Simulation summary

With HISS + transition-state theory with a kT/h prefactor, we obtain for a dangling bond of Si3≡C• type near the SiO₂ interface with both polar faces of 4H-SiC (model 2) (0.8 Å into the 4H-SiC from interface 2, the C face, (000-1), of 4H-SiC against SiO2, total charge 0, reaction: C• + H2 → C-H + H) (remark: one path at one site in one model; the same calculation in HSE06 missed its lab check) a log10(kf/s⁻¹) with zero-point energy correction at 125 °C of 1.1, a log10(kf/s⁻¹) with zero-point energy correction at 400 °C of 6.2, a log10 kr (s⁻¹, ZPE-corrected, T = 125 °C) of 2.6 and a log10 kr (s⁻¹, ZPE-corrected, T = 400 °C) of 7.1.
Calculations on regular Si–Si bond near the Si(001)/SiO₂ interface (0.2 Å into the amorphous SiO2 from interface 2, total charge +1, reaction: Si-H-Si → Si-Si + H on a nearby anion) with HSE06 + transition-state theory with a kT/h prefactor (remark: one path at one site in one model; not checked against measurements) yield a log10(kf/s⁻¹) with zero-point energy correction at 125 °C of -6.2 and a log10(kf/s⁻¹) with zero-point energy correction at 400 °C of 1.8.